Computed values

- Al6BP7 [R3m], neutral P-site vacancy (V_P) (site 6 of 7), 42-atom cell, from the pure elements: PET-OMat-S (machine-learned potential) formation energy E_f 3.72 eV
- Zr2VCN2 [P3m1], neutral N-site vacancy (v_N) (next to 6 Zr), 24-atom cell, from the pure elements: vdW-DF-cx (remark: doubtful: it includes the strain energy of another functional's geometry) formation energy E_f 4.19 eV
- Pt6CuIn [P4/mmm], neutral Pt-site vacancy (V_Pt) (next to 4 Cu and 8 Pt), 32-atom cell, from the pure elements: PET-OMAD-S (machine-learned potential) formation energy E_f 1.72 eV
- K4CdCl6 [R-3c], neutral antisite Cd on the K sublattice (Cd_K) (8-fold site), 44-atom cell, from the pure elements: HSE06 hybrid DFT (remark: doubtful: it includes the strain energy of another functional's geometry) formation energy E_f 3.67 eV
- FeRh2Co [I-4m2], neutral Co vacancy, 32-atom cell, from the pure elements: r2SCAN meta-GGA (remark: doubtful) formation energy E_f 1.79 eV
- SnGeSi4 [P-3m1], neutral antisite Si on the Sn sublattice (Si_Sn), 36-atom cell, from the pure elements: rev-vdW-DF2 (remark: doubtful: it includes the strain energy of another functional's geometry) formation energy E_f -0.76 eV
- Ti2VSi6 [C222], neutral antisite vanadium on the Si sublattice (next to 5 Si, 2 Ti and 3 V), 36-atom cell, from the pure elements: SevenNet-l3i5 (machine-learned potential) formation energy E_f 0.16 eV
- ScHfZr6 [P-6m2], neutral interstitial Zr (Zr_i), 24-atom cell, from the pure elements: PET-OMat-S (machine-learned potential) formation energy E_f 2.87 eV
- W3VS6Se2 [Imm2], neutral antisite S on the Se sublattice (S_Se), 24-atom cell, from the pure elements: rVV10 formation energy E_f -0.66 eV
- MgRh4Ge6 [I-42m], neutral N interstitial (N_i), 33-atom cell, from the pure elements: optB88-vdW (remark: doubtful: it includes the strain energy of another functional's geometry) formation energy E_f 1.54 eV
- Sc2Ge2Te5 [R3m], neutral interstitial Ge (Ge_i), 36-atom cell, from the pure elements: OFR2 (remark: doubtful: it includes the strain energy of another functional's geometry) formation energy E_f 1.08 eV
- Zr4InC2S [P-6m2], neutral antisite S on the C sublattice (S_C), 32-atom cell, from the pure elements: DFT (PBEsol) formation energy E_f -0.61 eV
- ordered Ge0.5Si0.5O2 [P-421m], neutral Si-site vacancy (V_Si), 24-atom cell, from the pure elements: r2SCAN meta-GGA formation energy E_f 15.24 eV
- Ag4CuIn [Cm], neutral In vacancy (13-fold site), 36-atom cell, from the pure elements: PET-OMAD-S (machine-learned potential) formation energy E_f 1.05 eV
- Pd3Sn [I4/mmm], neutral H interstitial (H_i), 32-atom cell, Pd-rich: AM05 (remark: doubtful: it includes the strain energy of another functional's geometry) formation energy E_f 0.25 eV
- LuH2O2Cl [P21/m], neutral Cl vacancy, 24-atom cell, from the pure elements: DFT (PBEsol) formation energy E_f 4.32 eV
- ScRh6As4 [P-6m2], neutral As-site vacancy (V_As) (6-fold site), 33-atom cell, from the pure elements: r2SCAN meta-GGA formation energy E_f 2.42 eV
- NiIn5 [I4/mcm], neutral In-site vacancy (V_In) (10-fold site), 24-atom cell, In-rich: r²SCAN+rVV10 (remark: doubtful) formation energy E_f 0.51 eV
- BaMg3La2 [P4/mmm], neutral La vacancy, 24-atom cell, from the pure elements: r2SCAN meta-GGA formation energy E_f 1.70 eV
- Y4Au3Zn [P4/mmm], neutral Zn-site vacancy (V_Zn), 32-atom cell, from the pure elements: HSE06 hybrid DFT (remark: doubtful: it includes the strain energy of another functional's geometry) formation energy E_f 1.37 eV
- SnGe4Se3Te2 [Cm], neutral Te-on-Ge antisite (site 4 of 4), 30-atom cell, from the pure elements: PET-MAD-S 1.6 (machine-learned potential) (remark: doubtful: it relaxed to a cell whose proportions differ from the given one's by over 8%) formation energy E_f 1.07 eV
- LaPd6Bi [P4/mmm], neutral interstitial Pd (Pd_i), 32-atom cell, from the pure elements: HSE06 hybrid DFT (remark: doubtful: it includes the strain energy of another functional's geometry) formation energy E_f 1.08 eV
- Mo6PtAl [P-4m2], neutral antisite Mo on the Pt sublattice (Mo_Pt), 32-atom cell, from the pure elements: HSE06 hybrid DFT (remark: doubtful: it includes the strain energy of another functional's geometry) formation energy E_f 0.72 eV
- Mg5MnS6 [C2/m], neutral F interstitial (F_i), 36-atom cell, from the pure elements: r2SCAN meta-GGA formation energy E_f -1.20 eV
- YPd4Sb2 [P42/mnm], neutral Pd-site vacancy (V_Pd), 28-atom cell, from the pure elements: r2SCAN meta-GGA formation energy E_f 0.96 eV
- In3GaAlSb5 [Imm2], neutral In vacancy (site 2 of 3), 30-atom cell, from the pure elements: r²SCAN+D3(BJ) formation energy E_f 2.80 eV
- ScAgSn2Se4 [P2/m], neutral Sc-on-Sn antisite (site 2 of 2), 32-atom cell, from the pure elements: rev-vdW-DF2 (remark: doubtful: it includes the strain energy of another functional's geometry) formation energy E_f -2.41 eV
- MgCdZn2O4 [R3m], neutral Cd-on-Mg antisite, 32-atom cell, from the pure elements: DFT (PBEsol) formation energy E_f 3.51 eV
- BaIrGa2 [P63/mmc], neutral Ba-site vacancy (V_Ba), 32-atom cell, from the pure elements: HSE06 hybrid DFT (remark: doubtful: it includes the strain energy of another functional's geometry) formation energy E_f 2.39 eV
- LaRhGa6 [P4/mmm], neutral Rh-site vacancy (V_Rh), 32-atom cell, from the pure elements: r2SCAN meta-GGA formation energy E_f 2.58 eV
- Ti3MoRuCo [P4mm], neutral Co-on-Ru antisite, 24-atom cell, from the pure elements: r²SCAN+rVV10 formation energy E_f 1.06 eV
- Ba2Au4Zn3Ga [P-4m2], neutral Zn-site vacancy (V_Zn) (4-fold site), 30-atom cell, from the pure elements: r²SCAN+SOC (remark: doubtful: it includes the strain energy of another functional's geometry) formation energy E_f 0.66 eV